Computed values

crystal & space group & system & theory & remark & result \\
\hline
NbMoSe4 & R3m & neutral Nb interstitial, 24-atom cell, from the pure elements & LDA & doubtful: it includes the strain energy of another functional's geometry & E$_{f}$ 0.12 eV \\
SrHgSn & No. 36 & neutral V$_{\mathrm{Hg}}$ defect, 24-atom supercell, elemental reference states & HSE06 & doubtful: it includes the strain energy of another functional's geometry & E$_{f}$ 1.27 eV \\
cubic Laves phase TaCr$_{2}$ & - & Pt$_{\mathrm{Ta}}$ defect, 1/8 substitution & optB88-vdW & doubtful: it includes the strain energy of another functional's geometry & substitution energy E$_{sub}$ -0.10 eV \\
NbCuSn & No. 62 & (010) face, d$_{slab}$ = 3.9 Å & r2SCAN & - & WF 4.41 eV \\
La$_{8}$As$_{5}$P & No. 82 & - & PBEsol & - & bulk modulus 69 GPa \\
La4YGa5 & P4/mmm & (101) surface, 14.4 Å film & HSE12s & doubtful: it includes the strain energy of another functional's geometry & surface energy per unit area 1.19 J m-2 \\
MgAg$_{3}$Ga$_{3}$ & No. 148 & (0001) face, d$_{slab}$ = 10.4 Å & PBEsol & - & WF 4.42 eV \\
Pb$_{5}$Sn$_{3}$Te$_{8}$ & No. 65 & neutral V$_{\mathrm{Te}}$ defect (site 1 of 5), 32-atom simulation cell & r2SCAN & - & avg. 1NN radial relaxation around the defect (+ outward, − inward) -0.180 Å; greatest distance moved by any host atom 0.708 Å \\
ZrSn3Se8 & P2/m & sheet, 1 layer & r²SCAN+D3(BJ) & - & formation energy per atom -0.62 eV atom⁻¹ \\
InGaAl3N5 & Cm & carbon at the nitrogen position (C_N) (next to 2 Al, 1 Ga and 1 In), 1 in 15 & BLYP & - & calculated max. energy gap near E$_{F}$ 1.759 eV \\
SrCu$_{2}$O$_{3}$ & No. 65 & Ru$_{\mathrm{Cu}}$ defect, 1/12 substitution & r2SCAN & doubtful: two programs disagree under PBEsol & substitution energy E$_{sub}$ 0.05 eV \\
WRh & No. 51 & (100) face, d$_{slab}$ = 13.2 Å & rev-vdW-DF2 & - & density of states within about 0.2 eV of the Fermi energy 0.748 states/eV per atom \\
NbWGeSi$_{3}$ & No. 99 & neutral V$_{\mathrm{Ge}}$ defect, 24-atom supercell, elemental reference states & SevenNet-0 (machine-learned potential) & - & E$_{f}$ 0.99 eV \\
CoSe$_{2}$ (cobalt diselenide) & - & (001)-oriented film, ≈10 Å thick, Se → S substitution at the outermost Se sites & LDA & - & WF 5.20 eV \\
Tl$_{2}$MnBrCl$_{5}$ & No. 107 & - & GW (G₀W₀@r²SCAN) & - & calculated bandgap 2.56 eV \\
MgCd2Hg2Te5 & Cm & Au substituting for Hg (site 1 of 2), 1 in 6 & MS-PBEl & doubtful: it includes the strain energy of another functional's geometry & substitution energy E$_{sub}$ 0.80 eV \\
BaTeSe & No. 44 & (100) face, d$_{slab}$ = 8.7 Å & MS-B86bl & doubtful & WF 4.33 eV \\
BaAgSi & No. 71 & (100) face, d$_{slab}$ = 8.9 Å & r²SCAN+SOC & doubtful: it includes the strain energy of another functional's geometry & surface energy per unit area 0.76 J m-2 \\
K$_{3}$CoN$_{6}$O$_{12}$ & No. 202 & neutral V$_{\mathrm{O}}$ defect, 44-atom supercell, elemental reference states & PBEsol & - & E$_{f}$ 2.18 eV \\
NbRh & P21/m & - & HSE03 & - & density of states within about 0.2 eV of the Fermi energy 0.592 states/eV per atom; average electron speed at the Fermi level 5.580 10⁵ m/s \\
Sr$_{4}$Sn$_{2}$PO$_{7}$ & No. 8 & two dopants in close proximity & MS0 & doubtful: it includes the strain energy of another functional's geometry & defect–defect interaction energy (negative if attractive) -3.834 eV \\
TaSn2 & P3212 & As substituting for Sn, 1 in 18 & BEEF-vdW & doubtful: it includes the strain energy of another functional's geometry & substitution energy E$_{sub}$ -0.11 eV \\
DyAu2Al2 & P4/nmm & - & PET-OMat-S (machine-learned potential) & - & formation energy per atom -0.72 eV atom⁻¹ \\
Mg7TiH16 & Fm-3m & neutral Ti interstitial, 24-atom cell & LDA & - & density of states within about 0.4 eV of the Fermi energy 0.159 states/eV per atom; net magnetic moment of the simulation cell (spin only) 0.001 Bohr magnetons; largest on-site spin moment 0.000 Bohr magnetons \\
TaCo$_{4}$Al$_{3}$ & No. 139 & Zn$_{\mathrm{Al}}$ defect (site 2 of 2), 1/12 substitution & r2SCAN & - & a-axis lattice constant 4.108 Å; c-axis lattice parameter 11.57 Å; mean dopant-site bond length (CN = 8) 2.510 Å; lattice volume change on a per-atom basis 0.016 % \\
Fe$_{2}$Ir & No. 12 & (001) face, d$_{slab}$ = 5.8 Å & r2SCAN & - & density of states within about 0.2 eV of the Fermi energy 0.772 states/eV per atom; spin polarization near the Fermi level -47.22 %; largest on-site spin moment 3.214 Bohr magnetons \\
In$_{5}$NP$_{2}$Sb$_{2}$ & No. 160 & (11$\bar{2}$0) face, d$_{slab}$ = 4.2 Å & r2SCAN & - & avg. NN distance r$_{NN}$ 2.462 Å; slab thickness between the outermost nuclei 3.376 Å; closest atom–atom distance 2.078 Å \\
Ga3Al2NP4 & - & (010) film, about 8 Å thick (on the ordered crystal's own axes), with As for the outermost P & HSEsol & - & calculated bandgap 2.10 eV \\
ZnWO$_{4}$ (zinc tungstate) & - & (001)-oriented film, ~8 Å slab cut parallel to {101} of the tetragonal parent structure, with Se occupying the outermost O sites & HSE12 & - & calculated direct band gap 1.333 eV \\
La$_{4}$Au$_{3}$Ag & No. 6 & Hf$_{\mathrm{La}}$ defect (site 4 of 4), 1/16 substitution & MS-B86bl & doubtful: it includes the strain energy of another functional's geometry & substitution energy E$_{sub}$ 1.24 eV \\
Ti$_{2}$RuNiGe$_{2}$ & No. 31 & (100) face, d$_{slab}$ = 11.4 Å & r2SCAN & - & density of states within about 0.2 eV of the Fermi energy 0.780 states/eV per atom \\
Be3ZnSeTe3 & Pmm2 & - & PBEsol & - & bulk modulus 61 GPa \\